First-principles data

* InGaZnO4 quenched into the amorphous state at 270 K ps⁻¹, O atom (bonded to 1 In, 1 Ga and 1 Zn at 1.84 to 2.09 Å), pristine structure from quench run 1: LAK on r2SCAN geometries (remark: such values missed their lab check; a learned potential made the glass) quadrupole coupling C_Q of ¹⁷O -5.37 MHz